DFT (r2SCAN) gives Zr substituting for Ti in Cu3Au-type TiIr3 (1 out of 8) a mean density of states in a window of roughly ±0.4 eV centred on E_F of 0.705 states/eV per atom.
hybrid DFT (HSE06) predicts that Na2Sc2Ti3SnO12 (space group R3, no. 146) has a computed band gap of 4.55 eV.
v2-sregTM predicts that CaCuPtO4 (space group Imma, no. 74) has a largest on-site spin moment of 0.602 μ_B.
N12 predicts that Pd substituting for Pt in PtZn3 (space group Pmmn, no. 59) (1 out of 8) has a mean density of states in a window of roughly ±0.4 eV centred on E_F of 0.276 states/eV per atom.
DFT (r2SCAN) gives a neutral vacant Se site (site 2 of 7) in MgZn6Se7 (space group R3m, no. 160) (cell size N_atoms = 42) a mean outward relaxation of the nearest neighbours around the defect of -0.098 Å and a displacement d_max of the most displaced host atom of 0.881 Å.
DFT (LDA) predicts that the (10-10) surface of Nb2IrCo3 (space group P63/mmc) (12.3 Å film) has a vacuum work function of 4.19 eV.
DFT (LDA) gives FeGaGe (space group Fddd, no. 70) a net magnetic moment μ of 0.40 μ_B/atom.
hybrid DFT (HSE06) predicts that SnGe8Si3 (space group Pmm2, no. 25) has a computed maximum gap around the Fermi energy of 0.711 eV and a computed energy separation between the highest filled and lowest empty states of 0.711 eV.
r2SCAN+rVV10 gives a neutral Se antisite on the Te site in TiPtSe3Te (space group P3m1, no. 156) (cell size N_atoms = 24) a mean density of states in a window of roughly ±0.4 eV centred on E_F of 0.389 states/eV per atom.
rev-vdW-DF2 predicts that AlGa3TeSeS2 (space group Cm, no. 8) has a lowest photon energy hν with α ≥ 10 μm⁻¹ of 2.453 eV, a reflectance at 589 nm of 30.14 %, an index of refraction n for 589 nm light of 3.427, a 589 nm extinction coefficient of 0.159, an index of refraction n for 193 nm light of 1.515 and a 193 nm extinction coefficient of 2.349.
DFT (PBEsol) predicts that the (10-10) surface of Be2Re (space group P63/mmc) (11.3 Å film) has a vacuum work function of 4.65 eV.
DFT (r2SCAN) gives CrIr (space group Pmma) a V/N of 12.8 Å³ per atom.
hybrid DFT (HSE06) predicts that ordered ScTe0.5S0.5 (space group P63/mmc, no. 194) (remark: doubtful: it includes the strain energy of another functional's geometry) has an E_form of -1.73 eV atom⁻¹.
HSE12s gives Hf4ZnAlN2 (space group P-6m2, no. 187) a mean density of states in a window of roughly ±0.4 eV centred on E_F of 0.255 states/eV per atom.
optB88-vdW predicts that a slab cut parallel to the (110) plane of IrPtGe4 (ca. 8 Å thick, outermost iridium exchanged for cobalt) has a computed band gap of 0.00 eV.
PET-MAD-S 1.6 (machine-learned potential) gives Ba8Mg2InSn (space group I4/mmm, no. 139) an E_form of -0.27 eV atom⁻¹.